DFT results

At the r2SCAN+rVV10 level, a free-standing (-101) slab of monoclinic (P21/c) Hf0.5Zr0.5O2 with 8 cation layers (Hf and Zr in alternate planes, at -3% biaxial strain, bare) (remark: not checked against measurements) shows a bulk in-plane stress parallel to the 5.05 Å cell axis at the film's strain (negative if compressive) of -8.06 GPa, a normal stress in the film plane at 90° to the 5.05 Å cell edge for bulk material under identical strain (compression negative) of -11.45 GPa, a bulk shear stress magnitude τ at the same strain (in-plane, along the 5.05 Å cell edge) of 0.05 GPa, a diagonal component of the surface stress tensor along the 5.05 Å cell edge (tension positive) of 1.07 N/m, a τ_⊥ (surface stress normal to the 5.05 Å cell edge, tension positive) of 5.91 N/m and an absolute shear surface stress along the 5.05 Å lattice vector of 0.01 N/m.
According to r2SCAN+rVV10, a free-standing (011) film of 8 cation layers cut from monoclinic (P21/c) ZrO2 (at -1.5% biaxial strain, bare) (remark: not checked against measurements) has a bulk in-plane stress parallel to the 5.05 Å cell axis at the film's strain (negative if compressive) of -4.39 GPa, a normal stress in the film plane at 90° to the 5.05 Å cell edge for bulk material under identical strain (compression negative) of -4.99 GPa, a bulk shear stress magnitude τ at the same strain (in-plane, along the 5.05 Å cell edge) of 0.79 GPa, a diagonal component of the surface stress tensor along the 5.05 Å cell edge (tension positive) of 0.28 N/m, a τ_⊥ (surface stress normal to the 5.05 Å cell edge, tension positive) of 5.37 N/m and an absolute shear surface stress along the 5.05 Å lattice vector of 0.96 N/m.